| Formula | Space group | System | Method | Remark | Result |
|---|---|---|---|---|---|
| isolated system of one neutral hafnium atom and one neutral platinum atom | - | lowest electronic state found, relative to the separate atoms | scalar-relativistic LDA | not checked against measurements; lacks spin-orbit coupling, which matters here | interaction energy (1.1 Å apart) 167.2 eV; interaction energy (1.2 Å apart) 100.6 eV; interaction energy (1.3 Å apart) 59.59 eV; interaction energy (1.4 Å apart) 33.96 eV; interaction energy (1.5 Å apart) 17.70 eV; interaction energy (1.6 Å apart) 7.477 eV |
| polar orthorhombic (Pca21) Hf0.5Zr0.5O2 with Ti on 12.5% of the cation sites | - | stress-free, one quasi-random Hf14Zr14Ti4O64 cell, uniform polarization reversal through the tetragonal structure | r²SCAN | not checked against measurements; the tetragonal structure is distorted | energy of the reversed state relative to the start, with the dopants left in place 4.6 meV per formula unit; spontaneous polarization (half the charge switched along c) 49.4 μC/cm² |
| aqueous In(OH)$_2$(H$_2$O)-NH$_2$ + OH⁻ reaction (In–N cleavage, InN cluster model) | - | 3 further explicit waters, etchant at 1 mol/L, hydrolysis | ωB97M-V/C-PCM//B3LYP-D4 | this method missed its lab check; the change with temperature is unreliable; the metal has fewer neighbors than in many solids, so may react far more easily than its film; the metal may hold too few waters; ωB97M-V's barriers on metals are below measured ones | log10 of the Eyring rate per bond in s⁻¹ (80 °C, 1 mol/L of etchant) 9.5 |
| one Ir atom on free-standing monolayer 1H-MoS2 with a vacancy of one Mo and three of its S neighbours (cut from the upper face) | - | - | r2SCAN+rVV10 | this method missed its lab check; the top is a crossing of two electronic states | energy relative to the free atom (at the transition state for passing through) -7.97 eV; energy relative to bulk Ir (at the transition state for passing through) -0.39 eV; energy relative to an adatom on the pristine sheet (at the transition state for passing through) -4.78 eV |
| low-density amorphous InGaZnO$_4$ (5.24 g/cm³) | - | O atom (bonded to 2 In and 1 Ga; 2.64 Å from the defect) at interstitial H (charge -1; as H on metal; nearest metals Zn at 1.8 Å, In at 1.9 Å, In at 2.8 Å, Ga at 2.8 Å and In at 3.1 Å) | r²SCAN | not checked against measurements; a learned potential made the glass; usually not the lowest form at this charge; without the cell's charged background, about 0.2 eV higher per unit of positive charge; with the core hole its sign may differ | initial-state O 1s binding-energy shift (relative to its element's mean in the defect-free film) -0.15 eV; initial-state O 1s binding-energy shift (relative to the same atom without the defect) 0.03 eV |
| hydroxylated hexagonal La$_2$O$_3$(0001) (10.0 OH/nm²) | - | O atom (in CH3O3S; bonded to S; accepting an H bond from O) of the adsorbed product of the step OH* + MeSO3H → O3SMe* + H2O, coverage 0.83 per nm² | HSE06 ΔSCF on r2SCAN+rVV10 geometries | its lab check passed, but had no case like this; one of several forms of this termination; the surface is metastable, as it has a lower form; the product may have lower forms; a little less sure, as it converged slowly | core-level O 1s binding energy (from the vacuum level of the adsorbate-free surface, calibrated to one measured line) 536.11 eV |
| amorphous In-Ga-Zn oxide (In:Ga:Zn = 2:1:1) | - | O atom (bonded to 3 In and 1 Ga; 2.92 Å from the defect) at an O vacancy holding one H (charge -1; as H on metal; the missing O was bonded to 2 In and 1 Ga; nearest metals Ga at 1.5 Å, In at 1.7 Å, In at 2.3 Å, Ga at 3.8 Å and In at 3.9 Å) | r²SCAN | not checked against measurements; a learned potential made the glass; metals trap two of the electrons, and in HSE06 such forms are almost never as stable as charge +1; without the cell's charged background, about 0.2 eV higher per unit of positive charge; with the core hole its sign may differ | initial-state O 1s binding-energy shift (relative to its element's mean in the defect-free film) 0.15 eV; initial-state O 1s binding-energy shift (relative to the same atom without the defect) -0.24 eV |
| MnP-type NiSi | - | r2SCAN structure, axes b < a < c | LAK + Boltzmann transport with a constant relaxation time | the same calculation in r2SCAN missed its lab check on Hall coefficients for a constant mean free path | ordinary weak-field Hall coefficient at 295 K (negative if electron-like) (field along a) 1.08 ×10⁻¹⁰ m³/C; ordinary weak-field Hall coefficient at 295 K (negative if electron-like) (field along b) -3.03 ×10⁻¹⁰ m³/C; ordinary weak-field Hall coefficient at 295 K (negative if electron-like) (field along c) 1.30 ×10⁻¹⁰ m³/C; ordinary weak-field Hall coefficient at 295 K (negative if electron-like) (averaged over directions) -0.213 ×10⁻¹⁰ m³/C |
| short-circuited V(001)/wurtzite Al$_{0.67}$Sc$_{0.33}$N(0001)/V(001) capacitor | - | 8 cation planes thick, ordered alloy with zigzag chains of the rarer cation, bcc V strained to fit the film, single domain | r2SCAN+rVV10 | not checked against measurements; the electrode is strained by up to 5.4%; an interface reacted; a band edge is near the Fermi level in r2SCAN+rVV10, so carriers may spill into the film | out-of-plane zero-field polarization of the structure in the film's middle (counted from the layered hexagonal structure) 101.6 μC/cm²; electric displacement field in the film's middle 99.2 μC/cm² |
| MoP | P$\bar{6}$m2, No. 187 | free-standing 0.8 nm thick (0001) film, 5 atomic layers, both faces Mo-terminated, with 5.5 Cl atoms/nm² adsorbed in an ordered layer on the top face | r²SCAN | - | relaxed interlayer spacing (layers 1 and 2 from the top) 1.453 Å; relaxed interlayer spacing (layers 2 and 3 from the top) 1.639 Å; relaxed interlayer spacing (layers 3 and 4 from the top) 1.667 Å |
| amorphous hydrogenated silicon carbonitride (a-SiCN:H) containing 21 at.% hydrogen (Si$_{46}$N$_{32}$C$_{26}$H$_{28}$ model) | - | reaction Si-C + NH3 → Si-NH2 + H-C of one molecule with one Si-C bond, at one 1.92 Å bond picked for a low transition state, with the attacked Si bonded to 1 H, 1 N and 2 C, and the leaving C to 1 H and 3 Si at angles of 97°, 112° and 133° to the bond | rev-vdW-DF2 on r2SCAN+rVV10 geometries | not checked against measurements; the glass is a bond-switching model; this glass's gap and easiest reactions may be those of defects | energy of the molecule beside the bond before it reacts (relative to the free gas and the empty glass) -0.42 eV |
| Si(100)-(2×1) with coadsorbed OH and H (one pair per dimer, all OH along one edge of the dimer row) | - | band of the Si-O stretch of O bonded to Hf and Si (mixed with the Hf-O stretch of O bonded to Hf and Si; one mode per cell) at the reacting site after the step O-H* + HfCl4 → O-HfCl3* + HCl, 1.2 nm² cell | GGA-PBEsol | the product may have lower forms | harmonic wavenumber 932 cm-1 |